Calculated properties

Calculations on a sheet of SnGeS2Se2 (-1% uniaxial strain along a shortest lattice vector) with PBEsol yield a VBM depth below vacuum of 5.69 eV.
With RPBE, we obtain for a 2D form of Br1 Cl1 Hf2 N2 (remark: doubtful) a VBM depth below vacuum of 6.61 eV.
Calculations on a sheet of WMoO6 with PBEsol (remark: doubtful) yield a VBM depth below vacuum of 8.57 eV.
With PBE0@PBE, we obtain for a 2D form of bismuth(III) chloride a VBM depth below vacuum of 8.72 eV.
Calculations on a 2D form of S1 Se1 W1 with HSE06 (remark: doubtful) yield a VBM depth below vacuum of 6.17 eV.
Calculations on a 2D form of thallium monoiodide (in-plane εxx = εyy = +2%) with PBE yield a VBM depth below vacuum of 5.48 eV.
Calculations on a 2D form of Ge1 S6 Ta1 V1 (uniaxially strained in-plane by +6%, normal to a shortest lattice vector) with SCAN yield a VBM depth below vacuum of 5.72 eV.
Calculations on a sheet of GaTe (+1.5% uniaxial strain in its plane, at right angles to a shortest lattice vector) with PBE yield a VBM depth below vacuum of 5.28 eV.
With r2SCAN, we obtain for a 2D form of Mg1 O2 Sn1 a VBM depth below vacuum of 5.43 eV.
With HSE06, we obtain for a sheet of Sb2Se2Te (+1.5% biaxial strain in its plane) (remark: doubtful) a VBM depth below vacuum of 5.99 eV.
Calculations on a 2D form of ordered Cd₀.₇₅Zn₀.₂₅I₂ with HSE06@PBE yield a VBM depth below vacuum of 6.64 eV.
Calculations on a 2D form of titanium(IV) selenide with LDA yield a VBM depth below vacuum of 6.17 eV.
With HSE06, we obtain for a 2D form of S4 Se1 Te3 Zr4 (at the lattice parameters of Sn₄S₄Te₃Se) (remark: doubtful) a VBM depth below vacuum of 5.14 eV.
With PBEsol, we obtain for a sheet of HfSn2Se6 (+1.5% biaxial strain in its plane) a VBM depth below vacuum of 5.94 eV.
Calculations on a 2D form of ordered W₀.₅Mo₀.₅S₂ with HSE06 (remark: doubtful: the step to a band edge, which was taken from another method's bands, may not hold here) yield a VBM depth below vacuum of 6.08 eV.
With RPBE+D3, we obtain for a 2D form of Bi1 In1 Te3 (remark: doubtful) a VBM depth below vacuum of 5.17 eV.